Calculated properties

Formula  Space group  Case  Theory  Calculated energy gap [eV]
AgSr2Br5  C2/c, monoclinic  -  HSE06  3.53
SrAg2Al3  P6/mmm, hexagonal  using the SrPd2Al3 cell parameters  PBEsol+SOC  0.00